Calculations on a Zn atom (bonded to 4 O; 2.85 Å from the defect) at interstitial H (charge -1; as a hydroxyl; nearest metals In at 2.5 Å, In at 2.5 Å, Zn at 2.9 Å, In at 2.9 Å and Zn at 3.0 Å) in amorphous indium gallium zinc oxide with an atomic ratio of In:Ga:Zn = 2:1:3 with r²SCAN (remark: not checked against measurements; a learned potential made the glass; metals trap two of the electrons, and in HSE06 such forms are almost never as stable as charge +1; includes a lasting rearrangement of the glass; without the cell's charged background, about 0.2 eV higher per unit of positive charge; with the core hole its sign may differ) yield an initial-state Zn 1s core-level binding energy shift relative to the Zn average in the defect-free film of 0.31 eV and an initial-state zinc 1s core-electron binding energy minus that of the same atom without the defect of 0.16 eV.
Calculations on a Zn atom (bonded to 3 O; to 4 O without the defect; 2.35 Å from the defect) at an O vacancy holding one H (charge +1; as H on metal; the missing O was bonded to 1 Ga and 3 Zn; nearest metals Ga at 1.8 Å, Zn at 2.0 Å, Zn at 2.3 Å, Zn at 3.1 Å and Ga at 3.4 Å) in amorphous oxide of Ga and Zn in the atomic ratio 1:2 with r²SCAN (remark: not checked against measurements; a learned potential made the glass; includes a lasting rearrangement of the glass; without the cell's charged background, about 0.2 eV higher per unit of positive charge; with the core hole its sign may differ) yield an initial-state Zn 1s core-level binding energy shift relative to the Zn average in the defect-free film of 1.21 eV and an initial-state zinc 1s core-electron binding energy minus that of the same atom without the defect of 0.93 eV.
Calculations on a Zn atom (bonded to 4 O; 2.60 Å from the defect) at interstitial H (charge -1; as a hydroxyl; nearest metals Zn at 2.4 Å, Zn at 2.6 Å, In at 2.7 Å, In at 2.8 Å and In at 2.8 Å) in amorphous oxide of In and Zn in the atomic ratio 2:1 with r²SCAN (remark: not checked against measurements; a learned potential made the glass; it may ionize in a larger cell; metals trap two of the electrons, and in HSE06 such forms are almost never as stable as charge +1; without the cell's charged background, about 0.2 eV higher per unit of positive charge; with the core hole its sign may differ) yield an initial-state Zn 1s core-level binding energy shift relative to the Zn average in the defect-free film of 0.16 eV and an initial-state zinc 1s core-electron binding energy minus that of the same atom without the defect of -0.09 eV.
Calculations on a Zn atom (bonded to 4 O; 3.06 Å from the defect) at an O vacancy (charge +2; the missing O was bonded to 4 Zn; nearest metals Zn at 2.1 Å, Zn at 2.4 Å, Zn at 2.5 Å, Zn at 3.1 Å and Zn at 3.2 Å) in amorphous oxide of In and Zn in the atomic ratio 1:5 with r²SCAN (remark: not checked against measurements; a learned potential made the glass; includes a lasting rearrangement of the glass; without the cell's charged background, about 0.2 eV higher per unit of positive charge; with the core hole its sign may differ) yield an initial-state Zn 1s core-level binding energy shift relative to the Zn average in the defect-free film of 0.42 eV and an initial-state zinc 1s core-electron binding energy minus that of the same atom without the defect of 0.30 eV.
Calculations on a Zn atom (bonded to 4 O; 2.82 Å from the defect) at an O vacancy (charge +2; the missing O was bonded to 4 Zn; nearest metals Zn at 2.4 Å, Zn at 2.8 Å, Zn at 3.0 Å, Zn at 3.1 Å and Ga at 3.6 Å) in amorphous indium gallium zinc oxide with an atomic ratio of In:Ga:Zn = 1:3:6 with r²SCAN (remark: not checked against measurements; a learned potential made the glass; includes a lasting rearrangement of the glass; without the cell's charged background, about 0.2 eV higher per unit of positive charge; with the core hole its sign may differ) yield an initial-state Zn 1s core-level binding energy shift relative to the Zn average in the defect-free film of 0.58 eV and an initial-state zinc 1s core-electron binding energy minus that of the same atom without the defect of 0.33 eV.